K<sub>3</sub>YB<sub>2</sub>O<sub>6</sub> (space group Pnnm), sulfur-on-oxygen substitution (site 2 of 2), 1 out of 24 / HSE06 (remark: doubtful: the cell isn't fully relaxed) / calculated widest gap near the Fermi level 4.458 eV / calculated gap between filled and empty levels 4.458 eV